DFT results

At the HSE06 level, trigonal InGeO3 (P-31m) shows a 300 K lattice thermal conductivity (LTC) along a from the Peierls–Boltzmann equation using HSE06 of 25.18 W/m-K, a lattice thermal conductivity along the b axis at 300 K from the Boltzmann transport equation with HSE06 of 25.18 W/m-K, a lattice part of the thermal conductivity parallel to c at 300 K (Boltzmann transport theory, HSE06 hybrid DFT) of 13.54 W/m-K, a thermal-conductivity-weighted median phonon mean free path at 300 K from HSE06 BTE calculations of 240.1 nm, a mean lattice contribution to the thermal conductivity at 300 K with all elements monoisotopic (Boltzmann equation, HSE06) of 21.52 W/m-K and a relative weight of the four-phonon channel in the scattering of phonons that carry heat, from HSE06-based Boltzmann transport at 300 K of 3.3 %. At the HSE06 level, monoclinic distrontium silicate shows a 300 K lattice thermal conductivity (LTC) along a from the Peierls–Boltzmann equation using HSE06 of 1.52 W/m-K, a lattice thermal conductivity along the b axis at 300 K from the Boltzmann transport equation with HSE06 of 2.06 W/m-K, a lattice part of the thermal conductivity parallel to c at 300 K (Boltzmann transport theory, HSE06 hybrid DFT) of 1.48 W/m-K, a thermal-conductivity-weighted median phonon mean free path at 300 K from HSE06 BTE calculations of 12.9 nm, a mean lattice contribution to the thermal conductivity at 300 K with all elements monoisotopic (Boltzmann equation, HSE06) of 1.68 W/m-K and a relative weight of the four-phonon channel in the scattering of phonons that carry heat, from HSE06-based Boltzmann transport at 300 K of 12.1 %. According to HSE06, NaCl-type barium polonide has a 300 K lattice thermal conductivity (LTC) along a from the Peierls–Boltzmann equation using HSE06 of 4.96 W/m-K, a lattice thermal conductivity along the b axis at 300 K from the Boltzmann transport equation with HSE06 of 4.96 W/m-K, a lattice part of the thermal conductivity parallel to c at 300 K (Boltzmann transport theory, HSE06 hybrid DFT) of 4.96 W/m-K, a thermal-conductivity-weighted median phonon mean free path at 300 K from HSE06 BTE calculations of 28.4 nm, a mean lattice contribution to the thermal conductivity at 300 K with all elements monoisotopic (Boltzmann equation, HSE06) of 4.97 W/m-K and a relative weight of the four-phonon channel in the scattering of phonons that carry heat, from HSE06-based Boltzmann transport at 300 K of 19.3 %. At the HSE06 level, δ-yttrium sesquisulfide shows a 300 K lattice thermal conductivity (LTC) along a from the Peierls–Boltzmann equation using HSE06 of 2.73 W/m-K, a lattice thermal conductivity along the b axis at 300 K from the Boltzmann transport equation with HSE06 of 4.14 W/m-K, a lattice part of the thermal conductivity parallel to c at 300 K (Boltzmann transport theory, HSE06 hybrid DFT) of 2.28 W/m-K, a thermal-conductivity-weighted median phonon mean free path at 300 K from HSE06 BTE calculations of 45.5 nm, a mean lattice contribution to the thermal conductivity at 300 K with all elements monoisotopic (Boltzmann equation, HSE06) of 3.05 W/m-K and a relative weight of the four-phonon channel in the scattering of phonons that carry heat, from HSE06-based Boltzmann transport at 300 K of 4.0 %. According to HSE06, tetragonal AgCuZnSiTe4 (I-4) has a 300 K lattice thermal conductivity (LTC) along a from the Peierls–Boltzmann equation using HSE06 of 3.03 W/m-K, a lattice thermal conductivity along the b axis at 300 K from the Boltzmann transport equation with HSE06 of 3.03 W/m-K, a lattice part of the thermal conductivity parallel to c at 300 K (Boltzmann transport theory, HSE06 hybrid DFT) of 2.29 W/m-K, a thermal-conductivity-weighted median phonon mean free path at 300 K from HSE06 BTE calculations of 78.5 nm, a mean lattice contribution to the thermal conductivity at 300 K with all elements monoisotopic (Boltzmann equation, HSE06) of 2.84 W/m-K and a relative weight of the four-phonon channel in the scattering of phonons that carry heat, from HSE06-based Boltzmann transport at 300 K of 15.2 %. At the HSE06 level, orthorhombic Li-Sr-Bi compound LiSrBi (Pnma) shows a 300 K lattice thermal conductivity (LTC) along a from the Peierls–Boltzmann equation using HSE06 of 2.44 W/m-K, a lattice thermal conductivity along the b axis at 300 K from the Boltzmann transport equation with HSE06 of 2.88 W/m-K, a lattice part of the thermal conductivity parallel to c at 300 K (Boltzmann transport theory, HSE06 hybrid DFT) of 1.77 W/m-K, a thermal-conductivity-weighted median phonon mean free path at 300 K from HSE06 BTE calculations of 23.2 nm, a mean lattice contribution to the thermal conductivity at 300 K with all elements monoisotopic (Boltzmann equation, HSE06) of 2.37 W/m-K and a relative weight of the four-phonon channel in the scattering of phonons that carry heat, from HSE06-based Boltzmann transport at 300 K of 18.0 %. At the HSE06 level, monoclinic Cu2In2Se3S (C2) shows a 300 K lattice thermal conductivity (LTC) along a from the Peierls–Boltzmann equation using HSE06 of 5.78 W/m-K, a lattice thermal conductivity along the b axis at 300 K from the Boltzmann transport equation with HSE06 of 5.39 W/m-K, a lattice part of the thermal conductivity parallel to c at 300 K (Boltzmann transport theory, HSE06 hybrid DFT) of 5.26 W/m-K, a thermal-conductivity-weighted median phonon mean free path at 300 K from HSE06 BTE calculations of 208.5 nm, a mean lattice contribution to the thermal conductivity at 300 K with all elements monoisotopic (Boltzmann equation, HSE06) of 5.54 W/m-K and a relative weight of the four-phonon channel in the scattering of phonons that carry heat, from HSE06-based Boltzmann transport at 300 K of 17.2 %. According to HSE06, wurtzite magnesium selenide (P63mc) has a 300 K lattice thermal conductivity (LTC) along a from the Peierls–Boltzmann equation using HSE06 of 22.23 W/m-K, a lattice thermal conductivity along the b axis at 300 K from the Boltzmann transport equation with HSE06 of 22.23 W/m-K, a lattice part of the thermal conductivity parallel to c at 300 K (Boltzmann transport theory, HSE06 hybrid DFT) of 26.36 W/m-K, a thermal-conductivity-weighted median phonon mean free path at 300 K from HSE06 BTE calculations of 85.3 nm, a mean lattice contribution to the thermal conductivity at 300 K with all elements monoisotopic (Boltzmann equation, HSE06) of 25.82 W/m-K and a relative weight of the four-phonon channel in the scattering of phonons that carry heat, from HSE06-based Boltzmann transport at 300 K of 18.0 %. At the HSE06 level, orthorhombic Cu3Se2S (Cmcm) (remark: without scattering by electrons; metallic, and in good metals electrons carry most of the heat; the lattice part leaves out scattering by electrons, so may be too high) shows a 300 K lattice thermal conductivity (LTC) along a from the Peierls–Boltzmann equation using HSE06 of 3.02 W/m-K, a lattice thermal conductivity along the b axis at 300 K from the Boltzmann transport equation with HSE06 of 3.41 W/m-K, a lattice part of the thermal conductivity parallel to c at 300 K (Boltzmann transport theory, HSE06 hybrid DFT) of 1.19 W/m-K, a mean lattice contribution to the thermal conductivity at 300 K with all elements monoisotopic (Boltzmann equation, HSE06) of 2.56 W/m-K and a κL along the highest-κL direction (BTE, HSE06, 300 K) of 3.41 W/m-K. According to HSE06, cubic GaAl3As4 (gallium aluminum arsenide) (P-43m) has a 300 K lattice thermal conductivity (LTC) along a from the Peierls–Boltzmann equation using HSE06 of 48.89 W/m-K, a lattice thermal conductivity along the b axis at 300 K from the Boltzmann transport equation with HSE06 of 48.89 W/m-K, a lattice part of the thermal conductivity parallel to c at 300 K (Boltzmann transport theory, HSE06 hybrid DFT) of 48.89 W/m-K, a thermal-conductivity-weighted median phonon mean free path at 300 K from HSE06 BTE calculations of 349.7 nm, a mean lattice contribution to the thermal conductivity at 300 K with all elements monoisotopic (Boltzmann equation, HSE06) of 49.62 W/m-K and a relative weight of the four-phonon channel in the scattering of phonons that carry heat, from HSE06-based Boltzmann transport at 300 K of 11.1 %. At the HSE06 level, monoclinic Cd2Zn2Te3Se (C2) shows a 300 K lattice thermal conductivity (LTC) along a from the Peierls–Boltzmann equation using HSE06 of 5.21 W/m-K, a lattice thermal conductivity along the b axis at 300 K from the Boltzmann transport equation with HSE06 of 5.34 W/m-K, a lattice part of the thermal conductivity parallel to c at 300 K (Boltzmann transport theory, HSE06 hybrid DFT) of 5.43 W/m-K, a thermal-conductivity-weighted median phonon mean free path at 300 K from HSE06 BTE calculations of 121.5 nm, a mean lattice contribution to the thermal conductivity at 300 K with all elements monoisotopic (Boltzmann equation, HSE06) of 5.45 W/m-K and a relative weight of the four-phonon channel in the scattering of phonons that carry heat, from HSE06-based Boltzmann transport at 300 K of 16.0 %. At the HSE06 level, monoclinic Co3(C2O4)(SeO3)2 (C2/m) (remark: without scattering by spins) shows a 300 K lattice thermal conductivity (LTC) along a from the Peierls–Boltzmann equation using HSE06 of 3.76 W/m-K, a lattice thermal conductivity along the b axis at 300 K from the Boltzmann transport equation with HSE06 of 2.99 W/m-K, a lattice part of the thermal conductivity parallel to c at 300 K (Boltzmann transport theory, HSE06 hybrid DFT) of 1.81 W/m-K, a mean lattice contribution to the thermal conductivity at 300 K with all elements monoisotopic (Boltzmann equation, HSE06) of 3.00 W/m-K and a κL along the highest-κL direction (BTE, HSE06, 300 K) of 4.19 W/m-K. At the HSE06 level, Zn2SnSiN4 (Pmn21) shows a 300 K lattice thermal conductivity (LTC) along a from the Peierls–Boltzmann equation using HSE06 of 41.99 W/m-K, a lattice thermal conductivity along the b axis at 300 K from the Boltzmann transport equation with HSE06 of 34.55 W/m-K, a lattice part of the thermal conductivity parallel to c at 300 K (Boltzmann transport theory, HSE06 hybrid DFT) of 43.20 W/m-K, a thermal-conductivity-weighted median phonon mean free path at 300 K from HSE06 BTE calculations of 398.6 nm, a mean lattice contribution to the thermal conductivity at 300 K with all elements monoisotopic (Boltzmann equation, HSE06) of 43.34 W/m-K and a relative weight of the four-phonon channel in the scattering of phonons that carry heat, from HSE06-based Boltzmann transport at 300 K of 3.6 %. According to HSE06, monoclinic Sr2InNbO6 (strontium indium niobium oxide) (P21/c) has a 300 K lattice thermal conductivity (LTC) along a from the Peierls–Boltzmann equation using HSE06 of 3.67 W/m-K, a lattice thermal conductivity along the b axis at 300 K from the Boltzmann transport equation with HSE06 of 3.50 W/m-K, a lattice part of the thermal conductivity parallel to c at 300 K (Boltzmann transport theory, HSE06 hybrid DFT) of 3.71 W/m-K, a thermal-conductivity-weighted median phonon mean free path at 300 K from HSE06 BTE calculations of 25.0 nm, a mean lattice contribution to the thermal conductivity at 300 K with all elements monoisotopic (Boltzmann equation, HSE06) of 3.66 W/m-K and a relative weight of the four-phonon channel in the scattering of phonons that carry heat, from HSE06-based Boltzmann transport at 300 K of 9.7 %. According to HSE06, rhombohedral La2SeF4 (R-3m) has a 300 K lattice thermal conductivity (LTC) along a from the Peierls–Boltzmann equation using HSE06 of 2.47 W/m-K, a lattice thermal conductivity along the b axis at 300 K from the Boltzmann transport equation with HSE06 of 2.47 W/m-K, a lattice part of the thermal conductivity parallel to c at 300 K (Boltzmann transport theory, HSE06 hybrid DFT) of 2.13 W/m-K, a thermal-conductivity-weighted median phonon mean free path at 300 K from HSE06 BTE calculations of 10.2 nm, a mean lattice contribution to the thermal conductivity at 300 K with all elements monoisotopic (Boltzmann equation, HSE06) of 2.36 W/m-K and a relative weight of the four-phonon channel in the scattering of phonons that carry heat, from HSE06-based Boltzmann transport at 300 K of 11.0 %. At the HSE06 level, pyroxene-type BiGaO3 shows a 300 K lattice thermal conductivity (LTC) along a from the Peierls–Boltzmann equation using HSE06 of 4.32 W/m-K, a lattice thermal conductivity along the b axis at 300 K from the Boltzmann transport equation with HSE06 of 2.78 W/m-K, a lattice part of the thermal conductivity parallel to c at 300 K (Boltzmann transport theory, HSE06 hybrid DFT) of 1.66 W/m-K, a thermal-conductivity-weighted median phonon mean free path at 300 K from HSE06 BTE calculations of 11.1 nm, a mean lattice contribution to the thermal conductivity at 300 K with all elements monoisotopic (Boltzmann equation, HSE06) of 2.94 W/m-K and a relative weight of the four-phonon channel in the scattering of phonons that carry heat, from HSE06-based Boltzmann transport at 300 K of 12.9 %. According to HSE06, orthorhombic Y3GaTe2 (yttrium gallium telluride) (Immm) (remark: without scattering by electrons; metallic, and in good metals electrons carry most of the heat; the lattice part leaves out scattering by electrons, so may be too high) has a 300 K lattice thermal conductivity (LTC) along a from the Peierls–Boltzmann equation using HSE06 of 12.53 W/m-K, a lattice thermal conductivity along the b axis at 300 K from the Boltzmann transport equation with HSE06 of 15.37 W/m-K, a lattice part of the thermal conductivity parallel to c at 300 K (Boltzmann transport theory, HSE06 hybrid DFT) of 11.94 W/m-K, a mean lattice contribution to the thermal conductivity at 300 K with all elements monoisotopic (Boltzmann equation, HSE06) of 13.59 W/m-K and a κL along the highest-κL direction (BTE, HSE06, 300 K) of 15.37 W/m-K. At the HSE06 level, triclinic La4MgMo2O12 (lanthanum magnesium molybdenum oxide) (P-1) (remark: without scattering by spins) shows a 300 K lattice thermal conductivity (LTC) along a from the Peierls–Boltzmann equation using HSE06 of 2.32 W/m-K, a lattice thermal conductivity along the b axis at 300 K from the Boltzmann transport equation with HSE06 of 1.88 W/m-K, a lattice part of the thermal conductivity parallel to c at 300 K (Boltzmann transport theory, HSE06 hybrid DFT) of 2.30 W/m-K, a mean lattice contribution to the thermal conductivity at 300 K with all elements monoisotopic (Boltzmann equation, HSE06) of 2.17 W/m-K and a κL along the highest-κL direction (BTE, HSE06, 300 K) of 2.36 W/m-K. At the HSE06 level, tetragonal Ca3BN3 (P4/mmm) shows a 300 K lattice thermal conductivity (LTC) along a from the Peierls–Boltzmann equation using HSE06 of 11.88 W/m-K, a lattice thermal conductivity along the b axis at 300 K from the Boltzmann transport equation with HSE06 of 11.88 W/m-K, a lattice part of the thermal conductivity parallel to c at 300 K (Boltzmann transport theory, HSE06 hybrid DFT) of 4.16 W/m-K, a thermal-conductivity-weighted median phonon mean free path at 300 K from HSE06 BTE calculations of 16.4 nm, a mean lattice contribution to the thermal conductivity at 300 K with all elements monoisotopic (Boltzmann equation, HSE06) of 9.50 W/m-K and a relative weight of the four-phonon channel in the scattering of phonons that carry heat, from HSE06-based Boltzmann transport at 300 K of 17.9 %. According to HSE06, tetragonal ErZnAsO (P4/nmm) has a 300 K lattice thermal conductivity (LTC) along a from the Peierls–Boltzmann equation using HSE06 of 6.96 W/m-K, a lattice thermal conductivity along the b axis at 300 K from the Boltzmann transport equation with HSE06 of 6.96 W/m-K, a lattice part of the thermal conductivity parallel to c at 300 K (Boltzmann transport theory, HSE06 hybrid DFT) of 2.42 W/m-K, a thermal-conductivity-weighted median phonon mean free path at 300 K from HSE06 BTE calculations of 16.1 nm, a mean lattice contribution to the thermal conductivity at 300 K with all elements monoisotopic (Boltzmann equation, HSE06) of 5.48 W/m-K and a relative weight of the four-phonon channel in the scattering of phonons that carry heat, from HSE06-based Boltzmann transport at 300 K of 9.2 %.